Simulation summary

[r²SCAN-L] Au3Ag (space group Pmm2): D(E) averaged from about 0.2 eV below to about 0.2 eV above E_F = 0.317 states/eV per atom, Fermi velocity averaged over the Fermi surface = 11.05 10⁵ m/s
[PET-OMAD-S+D3(BJ) (machine-learned potential)] CsRbSe2 (space group Pmc2_1): bulk modulus B_0 = 21 GPa